Computed values

formula & symmetry & case & method & result \\
\hline
Ca3AlAs3 & P63/m & - & DFT-r2SCAN & net magnetic moment μ 0.00 μ_B/atom \\
Mo3Ge2 & C2/m & - & DFT-r2SCAN & heat of formation -0.07 eV/atom \\
Bi$_{2}$Cu$_{4}$Te$_{3}$Se$_{2}$ & R$\bar{3}$m & - & HSEsol & density 7.62 g/cm^3; energy relative to competing phases 33 meV per atom \\
Y$_{2}$Br$_{3}$ & C2/m & - & r2SCAN+rVV10 & density 4.70 g/cm^3; energy relative to competing phases -14 meV per atom; crystal binding energy relative to isolated atoms 4.39 eV/atom \\
LaCu$_{5}$Si & I4/mcm & - & DFT-r2SCAN & volume per atom 15.7 A^3/atom \\
P$_{3}$O$_{7}$ & Cc & - & DFT-HSE06 & calculated bandgap energy 7.24 eV \\
Sr2C3 & R-3m & - & the learned potential PET-MAD, at its own relaxed structure and not DFT's & volume after relaxation with a machine learning potential 19.79 A^3/atom; MLIP formation energy (MLIP-relaxed structures) -0.110 eV/atom; MLIP energy above competing phases (MLIP-relaxed structures) 75 meV per atom \\
Zn$_{4}$SbSe$_{2}$Br & I$\bar{4}$2m & - & DFT-r2SCAN & energy relative to competing phases 43 meV per atom \\
AcSbS$_{3}$ & Pna2$_{1}$ & - & r2SCAN+rVV10 & density 5.57 g/cm^3; energy relative to competing phases 15 meV per atom; crystal binding energy relative to isolated atoms 4.60 eV/atom \\
Ga$_{3}$SbAs$_{2}$ & Cc & - & r2SCAN+rVV10 & heat of formation -0.34 eV/atom \\
LiCu$_{3}$Mn$_{5}$O$_{12}$ & I2$_{1}$2$_{1}$2$_{1}$ & transition: Curie & HSE06 fit to orders, Monte Carlo & Curie temperature from HSE06 energy mapping 123 K \\
Ag2AlBO4 & Pc & - & DFT-r2SCAN & volume per atom 10.9 A^3/atom \\